Computed values

crystal & theory & remark & result \\
\hline
diffusive transport of zirconium in the bulk of molybdenum & DFT-PBEsol & the same calculation in r2SCAN missed its lab check & Q (formation + migration) 4.18 eV \\
W transport along the (10-11)/[1-210] symmetric tilt grain boundary in hexagonal close-packed Ru & DFT-r2SCAN & this method missed its lab check & activation enthalpy of diffusion in the [1-210] direction, including any defect formation enthalpy 4.00 eV; activation enthalpy of diffusion in the [10-1-2] direction, including any defect formation enthalpy 4.59 eV; activation energy in the easiest direction minus the bulk value -1.27 eV; Qgb,min − Q_bulk + E_seg -1.48 eV \\
diffusive transport of copper in the bulk of iridium & DFT-PBEsol & the same calculation in r2SCAN missed its lab check & Q (formation + migration) 4.36 eV \\
Co diffusion along the Σ5 (310)[001] symmetric tilt grain boundary in fcc Rh & RPBE & the same calculation in r2SCAN missed its lab check; may depend on the cell's width & activation enthalpy of diffusion in the [001] direction, including any defect formation enthalpy 1.82 eV; activation enthalpy of diffusion in the [1-30] direction, including any defect formation enthalpy 1.42 eV; activation energy in the easiest direction minus the bulk value -1.79 eV; Qgb,min − Q_bulk + E_seg -1.92 eV \\